Simulation summary

olivine-type LiScSiO4
functional: DFT (r2SCAN)
net spin moment: 0.00 μB per atom

Cs2Nb3O5Cl7 in C2/c
functional: r2SCAN+rVV10
shear modulus: 19 GPa
Young's modulus: 47 GPa

Li3B2I in #194
functional: DFT (r2SCAN)
net spin moment: 0.04 μB per atom

LiRh2NbO6 in #12
functional: DFT (r2SCAN)
computed E_g^dir: 1.84 eV

PbHgMoO5 in #15
functional: DFT (r2SCAN)
ρ: 7.23 g/cm³
E_hull (compound itself excluded from the hull): 36 meV atom⁻¹
cohesive energy: 4.41 eV/atom

ThScSb in #139
functional: DFT (r2SCAN)
shear modulus: 34.4 GPa

CsRb2Au3Bi2 in #194
functional: r2SCAN+rVV10
ρ: 7.81 g/cm³
E_hull (compound itself excluded from the hull): 73 meV atom⁻¹
cohesive energy: 2.73 eV/atom

YBi2O4Cl in #123
functional: DFT (PBE)
net spin moment: 0.00 μB per atom

SrPd2AuGa2 in #74
functional: DFT (r2SCAN)
E_form: -0.72 eV/atom

TiMoC2 in #141
functional: DFT (r2SCAN)
ρ: 6.86 g/cm³
E_hull (compound itself excluded from the hull): 125 meV atom⁻¹
cohesive energy: 6.89 eV/atom
density of states at the Fermi level: 0.46 per eV per atom

LiTl2AlF6 in #225
functional: hybrid DFT (HSE06)
computed electronic band gap: 5.51 eV

MnPd2F6 in #162, element: Pd
functional: r2SCAN+U+V (U and V by linear response)
maximum local magnetic moment (r2SCAN+U+V): 4.26 μB

MoFeBe in #63
functional: DFT (r2SCAN)
shear modulus: 115 GPa
Young's modulus: 292 GPa

Li4NbO2F3 in #194
functional: r2SCAN+rVV10
net spin moment: 0.00 μB per atom

KCdAs in #129
functional: HSEsol
computed E_g^dir: 0.80 eV
ρ: 4.69 g/cm³
E_hull (compound itself excluded from the hull): -109 meV atom⁻¹

TlCrSe2 in #194
functional: BEEF-vdW
atomic volume: 24.7 Å³/atom

Cs2MgBr4 in Pnma
functional: hybrid DFT (HSE06)
computed electronic band gap: 5.48 eV

Pt2Xe3F14 in P1
functional: r2SCAN+D4
net spin moment: 0.00 μB per atom

Rb2AgMnCl6 in I4/mmm
functional: DFT (PBE)
computed electronic band gap: 0.00 eV

CsVBr4 in #127
functional: r2SCAN+U+rVV10
E_form: -1.33 eV/atom

LiFeScS3 in #36
functional: r2SCAN+rVV10
atomic volume: 19.1 Å³/atom

K2As in #166
functional: hybrid DFT (HSE06)
computed electronic band gap: 0.44 eV

La2Co3Si3 in #129
functional: DFT (r2SCAN)
net spin moment: 0.21 μB per atom

In3AlTe6 in #6
functional: DFT (r2SCAN)
E_form: -0.47 eV/atom